Simulation summary

hybrid DFT (HSE06) predicts that neutral B(i) in Ti2Ni3Cu3 intermetallic (R32) (32-atom cell, from the pure elements) (remark: doubtful: it includes the strain energy of another functional's geometry) has a formation energy of 1.02 eV.
HSE06+D3(BJ) gives neutral Vac(S) (site 4 of 10) in hafnium zirconium tantalum sulfide Hf3ZrTaS10 (P3m1) (45-atom cell, from the pure elements) (remark: doubtful: it includes the strain energy of another functional's geometry) a formation energy of 2.89 eV.
DFT (r2SCAN) gives neutral Vac(Ir) (site 2 of 3) in La2Ir4CuGa3 intermetallic (P-4m2) (30-atom cell, from the pure elements) a formation energy of 1.45 eV.
PET-OMAD-S (machine-learned potential) gives neutral Vac(Pd) (11-fold site) in palladium gold arsenide Pd5AuAs (P4/mmm) (28-atom cell, from the pure elements) a formation energy of 1.25 eV.